First-principles data

## anti-Th3P4-type Y4Sb3
r2SCAN+rVV10 results
theoretical density: 6.17 g/cm³
E_compound − E_competing phases: 34 meV per atom
atomisation energy per atom: 4.89 eV atom⁻¹
density of states at the Fermi energy: 0.62 per eV per atom

## Cu2Al2TeSe3 (C2)
an optimally tuned hybrid (PBE-based) results
tuned fraction of short-range exact exchange: 26.7 %
spread of the WF selected for tuning: 4.41 Å²

## Hf2Si (I4/mcm)
r²SCAN results
compression modulus: 148 GPa

## Ta2Mo (I4/mmm)
the Boltzmann equation for a metal (r2SCAN, scaled by Ziman's formula, with PBEsol's spin-orbit correction) results
phonon-limited resistivity at 77 K from the Ziman formula (r2SCAN, including any spin-orbit correction): 2.21 micro-ohm cm

## In3AlN4 (Cm)
BSE on r2SCAN results
X-ray linear dichroism (XLD) at the nitrogen K edge: 2.96 Mb
redshift of the first nitrogen K-edge peak from the conduction band onset by the Bethe-Salpeter equation: -2.1 eV

## Mn4H7 (P-43m)
r2SCAN+rVV10 results
calculated energy gap: 0.0 eV

## KZr4Se8 (R-3m)
phonons alone in r2SCAN, at 300 K results
electronic mean free path ℓ at T = 300 K from r²SCAN, with any spin–orbit coupling correction included: 3.7 nm
resistivity due to phonon scattering at 300 K, calculated with the r2SCAN functional and any correction for spin-orbit interaction: 122.15 micro-ohm cm

## Ca2TaMoO6 (P21/m)
r2SCAN+U results
remark: without scattering by spins
κ_L along a at 300 K (BTE, r2SCAN+U): 5.29 W m-1 K-1
b-axis κ_L at 300 K from the phonon BTE with r2SCAN+U: 5.60 W m-1 K-1
κ_L along c at 300 K (r2SCAN+U, phonon BTE): 5.26 W m-1 K-1
phonon thermal conductivity κ_ph in the direction where it is highest, from the Boltzmann equation with r2SCAN+U at 300 K: 5.60 W m-1 K-1
average lattice thermal conductivity of the isotopically pure crystal at 300 K (BTE, r2SCAN+U): 5.41 W m-1 K-1